First-principles data

harmonic transition-state theory on rev-vdW-DF2 gives the surface reaction of acac ligands with adsorbed CH3CH2OH to adsorbed Hacac and CH3CH2O on Ni(111) (Hacac: acetylacetone (enol), acac: acetylacetonate) (remark: this method missed its lab check on barriers; a lower minimum lies just before the saddle) a log10 of the site-normalized forward rate constant in s⁻¹ at unit coverages, 200 °C of 12.2, a log10 of the site-normalized forward rate constant in s⁻¹ at unit coverages, 300 °C of 12.1 and a log10 of the site-normalized forward rate constant in s⁻¹ at unit coverages, 400 °C of 12.1.

PBE0-D3(BJ)/SMD//B3LYP-D4 gives Si–Si bond scission by HF2⁻ in water for the silicon model cluster SiH2(OH)–SiH3 (3 extra explicit H2O, [etchant] = 1 M, associative pathway) (remark: this method missed its lab check) a reactant-complex free energy at 25 °C, referenced to the free reactants of 18.3 kJ/mol, a G(TS1) − G(separated reactants) for Si–F formation at 25 °C of 58.0 kJ/mol, a ΔG for forming the first intermediate, an adduct, from the separate reactants at 25 °C of 34.0 kJ/mol, a free energy of the second transition state (Si–Si bond breaking) with respect to the isolated reactants at 25 °C of 63.5 kJ/mol, a Gibbs free energy of the second intermediate (bond cleaved, new group on the central atom) relative to the separated reactants at 25 °C of 55.7 kJ/mol and a ΔG(TS3, H transfer) vs. separated reactants at 25 °C of 55.0 kJ/mol.